Cu9Si2O8(NO3) [P1] was studied in TASK, where its calculated smallest vertical gap minus fundamental gap at the TASK level equals 0.16 eV.
Sr3Ga2O6 [I4/mmm] was studied in TASK, where its calculated smallest vertical gap minus fundamental gap at the TASK level equals 0.80 eV.
Within TASK, Zn2BaO3 [No. 71] is found to have a calculated smallest vertical gap minus fundamental gap at the TASK level of 0.57 eV.
cubic ZnS was studied in TASK, where its calculated smallest vertical gap minus fundamental gap at the TASK level equals 0.00 eV.
Within TASK, thortveitite (Sc2Si2O7) is found to have a calculated smallest vertical gap minus fundamental gap at the TASK level of 0.16 eV.
Within TASK, ScLi2NaBr6 [No. 5] is found to have a calculated smallest vertical gap minus fundamental gap at the TASK level of 0.07 eV.
Within TASK, Ga(NO2)(NO3)4 [C2] is found to have a calculated smallest vertical gap minus fundamental gap at the TASK level of 0.00 eV.
Within TASK, CrMgO4 [No. 12] is found to have a calculated smallest vertical gap minus fundamental gap at the TASK level of 0.00 eV.
Within TASK, InY3Se6 [No. 36] is found to have a calculated smallest vertical gap minus fundamental gap at the TASK level of 0.27 eV.
TaTiLuO6 [No. 14] was studied in TASK, where its calculated smallest vertical gap minus fundamental gap at the TASK level equals 0.00 eV.
Within TASK, wurtzite AlN is found to have a calculated smallest vertical gap minus fundamental gap at the TASK level of 0.00 eV.
TaLi7O6 [No. 146] was studied in TASK, where its calculated smallest vertical gap minus fundamental gap at the TASK level equals 0.20 eV.
Within TASK, C6O3N6 [No. 4] is found to have a calculated smallest vertical gap minus fundamental gap at the TASK level of 0.14 eV.
Al4InAgSe8 [No. 216] was studied in TASK, where its calculated smallest vertical gap minus fundamental gap at the TASK level equals 0.00 eV.
Within TASK, ilmenite-type MgGeO3 [No. 148] is found to have a calculated smallest vertical gap minus fundamental gap at the TASK level of 0.13 eV.
KMgAsO4 [R-3] was studied in TASK, where its calculated smallest vertical gap minus fundamental gap at the TASK level equals 0.00 eV.
HfCa2O4 [No. 55] was studied in TASK, where its calculated smallest vertical gap minus fundamental gap at the TASK level equals 0.00 eV.